DFT results

Task: estimate the r²SCAN+rVV10 result for a surface O atom (bonded to 2 Al, and to Al of the adsorbate; level with the adsorbate-free surface's top heavy atom; one of 2 alike) beside the adsorbed product of the step O-H* + O-AlBr2* → (O)2AlBr* + HBr (earlier: AlBr3 monomer binds at O-H and loses Br as HBr) on hydroxylated α-Al$_{2}$O$_{3}$(0001) (15.3 bridging OH/nm²) (adsorbed at a surface density of 0.73 × 10¹⁴ per cm²) (remark: the product may have lower forms).
Answer: min. O-Al bond distance 1.80 angstrom, O-Al bond length (max) 1.88 angstrom and d(O–Al_ads) 1.72 angstrom